{"formula": "Ni2PtFe", "sg": "I-4m2, tetragonal", "case": "(100)-oriented surface, 7.3 Å thick layer", "xc": "mTASK", "average DOS within approximately ±0.2 eV of the Fermi level [states/eV per atom]": 0.714, "near-EF spin polarization [%]": -71.48, "highest spin magnetic moment among all atomic sites [μ_B]": 3.574}
{"formula": "IrNbSr", "sg": "P4/nmm, tetragonal", "case": "(100)-oriented surface, 9.1 Å thick layer", "xc": "r2SCAN", "average DOS within approximately ±0.2 eV of the Fermi level [states/eV per atom]": 1.100}
{"formula": "Y3Ni2AuIn3", "sg": "P-62m", "case": "(10-10) surface, 13.0 Å film", "xc": "vdW-DF2", "remark": "doubtful", "average DOS within approximately ±0.2 eV of the Fermi level [states/eV per atom]": 0.799}
{"formula": "MoTa3", "sg": "Immm, orthorhombic", "case": "(010)-oriented surface, 6.9 Å thick layer", "xc": "r2SCAN+SOC", "remark": "doubtful", "average DOS within approximately ±0.2 eV of the Fermi level [states/eV per atom]": 1.185}
{"formula": "RhAl6Ge2", "sg": "P-62m", "xc": "MS-B86bl", "average DOS within approximately ±0.2 eV of the Fermi level [states/eV per atom]": 0.210}
{"formula": "Ga3Zr5", "sg": "I4/mcm, tetragonal", "case": "(101)-oriented surface, 4.8 Å thick layer", "xc": "r2SCAN", "average DOS within approximately ±0.2 eV of the Fermi level [states/eV per atom]": 0.959}
{"formula": "IrY3", "sg": "Pnma, orthorhombic", "case": "(010)-oriented surface, 13.8 Å thick layer", "xc": "r2SCAN+SOC", "average DOS within approximately ±0.2 eV of the Fermi level [states/eV per atom]": 1.114}
{"formula": "Pt2FeW", "sg": "I4/mmm, tetragonal", "case": "(100)-oriented surface, 3.8 Å thick layer", "xc": "PBEsol", "average DOS within approximately ±0.2 eV of the Fermi level [states/eV per atom]": 0.885, "near-EF spin polarization [%]": -13.99, "highest spin magnetic moment among all atomic sites [μ_B]": 2.660}
{"formula": "Cu2YLaSi2", "case": "film with its surfaces parallel to the (11-20) planes, ~8 Å thick, indexed on the ordered crystal's axes, outermost Cu replaced by Ag", "xc": "PBEsol", "average DOS within approximately ±0.2 eV of the Fermi level [states/eV per atom]": 0.428}
{"formula": "alpha-cobalt", "sg": "P63/mmc, hexagonal", "case": "(0001)-oriented surface, 17.9 Å thick layer", "xc": "LDA (VWN)", "average DOS within approximately ±0.2 eV of the Fermi level [states/eV per atom]": 0.898, "near-EF spin polarization [%]": -60.10, "highest spin magnetic moment among all atomic sites [μ_B]": 1.700}
{"formula": "PdCuIn4", "sg": "I422", "xc": "r2SCAN+SOC", "remark": "doubtful", "average DOS within approximately ±0.2 eV of the Fermi level [states/eV per atom]": 0.367}
{"formula": "Sc6SeS5", "sg": "C2/m, monoclinic", "case": "(010)-oriented surface, 5.5 Å thick layer", "xc": "PBEsol", "average DOS within approximately ±0.2 eV of the Fermi level [states/eV per atom]": 0.637}